{"formula": "VO(AsO4)", "sg": "C2, No. 5", "xc": "HSE06", "computed bandgap energy [eV]": 3.65}
{"formula": "PbLaCuS3", "sg": "Pnma", "xc": "r2SCAN+rVV10", "E_f [eV per atom]": -1.36}
{"formula": "H3CO–Si(CH2)–O–Si(O)(O)–F dimers at +2% strain", "xc": "PBE", "strain and crowding energy E_strain+crowding [eV per dimer]": 1.13, "E_ion [eV]": 4.27}
{"formula": "Zr3In", "sg": "Pm-3m, No. 221", "case": "(100) face", "xc": "PBE", "specific surface energy [J/m2]": 1.59}
{"formula": "ZnMnO3", "sg": "R-3", "xc": "r2SCAN+U", "largest site-resolved magnetic moment [μ_B]": 2.65, "μ_0M [T]": 0.72, "energy gain of the FM state over the most stable alternative spin configuration [meV per magnetic atom]": 5}
{"formula": "LaN", "sg": "R3m, No. 160", "xc": "r2SCAN", "E_f [eV per atom]": -1.53, "observed": "LaN (Fm-3m): formation enthalpy -72 kcal/mol (298 K)"}
{"formula": "BaYCuPo3", "sg": "Cmcm, No. 63", "xc": "r2SCAN+rVV10", "cell volume per atom [Å³/atom]": 33.0}
{"formula": "GaIn3As2Sb2/InAs (cation first, ε = +0% in InAs)", "xc": "PBEsol", "unsigned barrier strain [%]": 1.80}
{"formula": "Sr3Zr2O7", "sg": "I4/mmm, No. 139", "xc": "r2SCAN", "ρ_calc [g/cm³]": 5.16, "E_compound − E_competing phases [meV per atom]": 37, "cohesive energy [eV per atom]": 6.51}
{"formula": "SiO2: α-quartz with 2 N, 1 P and 1 H added, and 1 O and 1 Si removed, in charge state +1, structure fa58e4", "xc": "Our DFT code (PBEsol)", "energy relative to the initial configuration [eV]": -1.69}
{"formula": "surface of HO–Si–Si(O)–NH2 dimers", "xc": "PBE", "strain and crowding energy E_strain+crowding [eV per dimer]": 0.80}
{"formula": "Na5Ba2Sb3", "sg": "I4/mmm, No. 139", "xc": "r2SCAN", "E_f [eV per atom]": -0.85}
{"formula": "LaLuTe3", "sg": "Fddd", "xc": "r2SCAN+rVV10", "ρ_calc [g/cm³]": 6.42, "E_compound − E_competing phases [meV per atom]": 82, "cohesive energy [eV per atom]": 4.91}
{"formula": "Tl2SnF6", "sg": "P-3m1, No. 164", "xc": "HSE06", "computed minimum direct band gap [eV]": 5.55}
{"formula": "Al", "sg": "Fm-3m", "case": "(111) surface", "xc": "PBE", "vacuum work function [eV]": 4.02, "observed": "work function 4.3 eV (single crystal, (111) face)"}
{"formula": "Si:B ([B] = 10^19.2 cm⁻³) grown at 1100 °C", "xc": "VASP (PBEsol)", "log10 of the hole concentration in cm⁻³": 19.20, "acceptor ionisation energy [eV]": 0.0263, "base-10 logarithm of the compensating charge per cubic centimeter": 12.33, "chemical-potential supersaturation [eV]": -0.275}
{"formula": "Rh2PbSi", "sg": "Pmmn", "case": "(001) surface", "xc": "PET-MAD, on a structure that it relaxed and DFT didn't", "adsorption energy E_ads of COOH (structure optimized and energy computed with a machine-learning interatomic potential) [eV]": -0.85, "adsorption energy E_ads of HCOO (structure optimized and energy computed with a machine-learning interatomic potential) [eV]": -1.19, "COOH adsorption energy minus HCOO adsorption energy, relaxed and evaluated with a machine-learned interatomic potential [eV]": 0.35}
{"formula": "TlAs4O6I", "sg": "P6/mmm, No. 191", "xc": "r2SCAN+rVV10", "net magnetic moment μ [μ_B/atom]": 0.00}
{"formula": "RhSbF8", "sg": "P-1, No. 2", "xc": "r2SCAN+rVV10", "E_f [eV per atom]": -2.18}
{"formula": "PbHfF8", "sg": "P4/mmm, No. 123", "xc": "r2SCAN+rVV10", "cell volume per atom [Å³/atom]": 13.4}
{"formula": "AlTaO4", "sg": "C2/m", "xc": "HSE06", "computed minimum direct band gap [eV]": 6.11}
{"formula": "CCH|Si5|H at +2.1% strain with 4×10¹² holes per cm²", "xc": "Our DFT code (LDA, rigid bands)", "Stark shift ΔE_g [meV]": -20, "V_G [V]": 0.480, "capacitance-equivalent thickness t_CET [nm]": 2.24}
{"formula": "YMgCu4", "sg": "F-43m, No. 216", "case": "point defect H(i)", "xc": "r2SCAN", "E_b of one added H atom [eV]": -0.05, "relaxation volume of one H interstitial [Å^3]": 3.0, "H-induced change in net cell magnetic moment (one atom added) [μ_B]": 0.00}
{"formula": "La2TeBr2", "sg": "R-3m, No. 166", "xc": "vdW-DF3-opt2", "E_exf [meV/Å²]": 13.6}
{"formula": "MgRh6Ge4", "sg": "P-6m2", "case": "(10-10) surface", "xc": "RPBE", "E_ads(N) from RPBE [eV]": 0.70, "E_ads(O) from RPBE [eV]": 0.19, "ΔE_N* − ΔE_O* (RPBE) [eV]": 0.51}
{"formula": "Th3PoO8", "sg": "Pm-3m, No. 221", "xc": "HSE06", "computed minimum direct band gap [eV]": 4.77}
{"formula": "Ba2SrTeO6", "sg": "C2/m, No. 12", "xc": "r2SCAN", "hydrogenic donor binding energy [meV]": 40.58, "a_B* of a hydrogen-like donor [angstrom]": 11.1, "total (electronic + ionic) dielectric constant ε_0 for screening of a point charge": 16.1}
{"formula": "MgZn3Se3Te/Ga2In2PAs3 (cation first, ε = +0.45% in Ga2In2PAs3)", "xc": "Our DFT code (PBE)", "remark": "positive if it keeps its carrier in the second material", "VBM offset [eV]": 0.977, "offset between the conduction band minima [eV]": 0.118}
{"formula": "K3TiF7", "sg": "R-3m, No. 166", "xc": "r2SCAN", "E_f [eV per atom]": -3.38}
{"formula": "NiSnGe", "sg": "R-3m, No. 166", "xc": "r2SCAN", "ρ_calc [g/cm³]": 7.80, "E_compound − E_competing phases [meV per atom]": 86, "cohesive energy [eV per atom]": 4.02, "N(E_F) [per eV per atom]": 0.39}
{"formula": "NiThTe", "sg": "P-3m1, No. 164", "xc": "r2SCAN+rVV10", "net magnetic moment μ [μ_B/atom]": 0.00}
{"formula": "CaPtSi3", "sg": "I4mm, No. 107", "xc": "r2SCAN", "ρ_calc [g/cm³]": 6.03, "cohesive energy [eV per atom]": 5.04, "N(E_F) [per eV per atom]": 0.27}